{"compound": "K₂LaSbTe₃S", "space_group": "Pm, No. 6", "method": "r²SCAN", "average distance from the K site to the atoms in its nearest-neighbour shell [angstrom]": 3.462}